First-principles data

According to DFT-HSE06, MgRu₂O₆ (#162) (remark: the magnetic order is undecided) has a net magnetization of 0.00 Bohr magnetons per atom.
At the r²SCAN+rVV10 level, Pd2SnS12 (P-1) shows a net magnetization of 0.00 Bohr magnetons per atom.
At the r²SCAN+U+rVV10 level, Ga₂TiO₄Se (#72) (remark: the magnetic order is undecided) shows a net magnetization of 0.06 Bohr magnetons per atom.
According to r²SCAN+rVV10, BiPtAlSe4 (Pnma) has a net magnetization of 0.00 Bohr magnetons per atom.